Calculated properties

Within PBEsol, rhombohedral ordered In0.4Al0.6P0.6As0.4 (space group R3m) (biaxial ε_∥ = +1.6%, (0001) plane) is found to have an effective mass of electrons of 0.10 mₑ. Within PBE, rhombohedral Li2VNbO6 (lithium vanadium niobium oxide) (space group R-3) (remark: doubtful) is found to have an effective mass of electrons of 0.57 mₑ. monoclinic Mg4 O8 Si1 Zr1 (space group C2/m) was studied in r2SCAN, where its effective mass of electrons equals 0.50 mₑ. trigonal InGaAlN3 (indium gallium aluminum nitride) (space group P3m1) ((0001) biaxial strain, ε_∥ = -2.25%, ε_⊥ = 0) was studied in PBE, where its effective mass of electrons equals 0.14 mₑ. BaLaGaO4 (space group I4mm) was studied in PBEsol, where its effective mass of electrons equals 0.62 mₑ. trigonal Ge1 O3 Zn2 (space group P3m1) was studied in optB86b-vdW, where its effective mass of electrons equals 0.82 mₑ. tetragonal As1 In3 P2 (space group I-4m2) ((100) biaxial strain, ε_∥ = +1.6%, ε_⊥ = 0) was studied in r2SCAN, where its effective mass of electrons equals 0.04 mₑ. Within PBEsol, rhombohedral ordered Mg0.25Zn0.75O (space group R3m) (uniaxial strain ∥ [1-100]: +1%) is found to have an effective mass of electrons of 0.18 mₑ. A two-dimensional crystal of Bi1 Sb1 Sc2 Se4 Te2 (biaxial strain ε_∥ = +1%) was studied in WC, where its effective mass of electrons equals 0.17 mₑ. Within PBEsol, M'-YTaO4 (space group P2/c) (+1% biaxial strain in the (010) plane) (remark: doubtful: the result may have an error that comes from the set-up or the analysis) is found to have an effective mass of electrons of 1.72 mₑ. SrSnO2 (space group P21/m) (+1.5% shear strain between [001] and [010]) was studied in PBEsol, where its effective mass of electrons equals 0.94 mₑ. MgPbO2 (space group Amm2) (-0.5% biaxial strain in the (010) plane) was studied in PBEsol, where its effective mass of electrons equals 0.41 mₑ. cubic CsBr (cesium bromide) (space group Fm-3m) (in the CsCl lattice) was studied in PBE+D3(BJ), where its effective mass of electrons equals 0.36 mₑ. tetragonal ordered Sc0.5Al0.5N (space group P4/mmm) was studied in vdW-DF-C09, where its effective mass of electrons equals 0.22 mₑ. monoclinic ordered Sc0.75Ga0.25N (space group C2/m) was studied in r2SCAN, where its effective mass of electrons equals 0.35 mₑ. A two-dimensional crystal of ordered W0.5Mo0.5S2 (uniaxially strained in-plane by -1%, normal to a shortest lattice vector) was studied in GFN1-xTB (tight binding), where its effective mass of electrons equals 0.51 mₑ. Within PBEsol, orthorhombic MgSiN2 (space group Pna21) (+2.4% shear strain between [001] and [010]) is found to have an effective mass of electrons of 0.35 mₑ. orthorhombic ordered Zr0.25Ti0.75O2 (space group C222) ((010) biaxial strain, ε_∥ = +2.4%, ε_⊥ = 0) was studied in r2SCAN, where its effective mass of electrons equals 0.75 mₑ. Within r2SCAN+rVV10, monoclinic As3 Bi1 S12 Zr2 (space group Pm) (remark: doubtful) is found to have an effective mass of electrons of 1.02 mₑ. monoclinic Li6Hf2O7 (lithium hafnium oxide) (space group C2/c) (uniaxial strain ∥ [100]: -1.2%) was studied in PBE, where its effective mass of electrons equals 0.78 mₑ. Within PBEsol, tetragonal CaLa2S4 (calcium lanthanum sulfide) (space group I-42d) ((001) biaxial strain, ε_∥ = +2%, ε_⊥ = 0) is found to have an effective mass of electrons of 0.62 mₑ. monoclinic ordered Sn0.5GeSi1.5N4 (space group C2) was studied in PBEsol, where its effective mass of electrons equals 0.31 mₑ. orthorhombic Ge2 N2 O1 (space group Cmc21) was studied in PW91, where its effective mass of electrons equals 0.33 mₑ. rhombohedral C3 Si1 Sn1 (space group R3m) was studied in mBJ, where its effective mass of electrons equals 0.20 mₑ. hexagonal YScO3 (yttrium scandium oxide) (space group P63/mmc) was studied in PBE, where its effective mass of electrons equals 0.93 mₑ. Li2TaNbO6 (space group Fm-3m) was studied in revTPSS, where its effective mass of electrons equals 0.40 mₑ. Within MS2, Y2ScInN4 (space group I-4m2) is found to have an effective mass of electrons of 0.33 mₑ. Zn2GeSiN4 (space group P21) (-1.5% biaxial strain in the (001) plane) was studied in PBEsol, where its effective mass of electrons equals 0.27 mₑ. Ba3ZrSn2O9 (space group Cmmm) was studied in LDA+U, where its effective mass of electrons equals 0.31 mₑ. GaAl3As3Sb (space group Ima2) was studied in PBE (remark: doubtful: the result may have an error that comes from the set-up or the analysis), where its effective mass of electrons equals 0.11 mₑ. trigonal SrMg2Bi2 intermetallic (space group P-3m1) was studied in SCAN, where its effective mass of electrons equals 0.05 mₑ. Within revPBE, Pb2ZrSnO6 (space group R3m) is found to have an effective mass of electrons of 0.37 mₑ.